First-principles data

Q: What does HSEsol give for the potassium zinc phosphide K4ZnP2 (#166) (lattice fixed to that of K4CdP2)?
A: The calculated electronic band gap is 1.48 eV.